First-principles data

formula	symmetry	method	remark	ΔH_mix relative to AuAg2Sn (P4/mmm) and CuAg2Sn (P4/mmm) [meV per atom]
Cu2AuAg6Sn3	C2/m, no. 12	DFT-PBEsol	doubtful: the cell and its end members may not have kept one structure	5.828